ZrSi2O6 (C2) | r2SCAN | mean distance d_avg of the 4 nearest atoms from the Zr site: 1.958 Å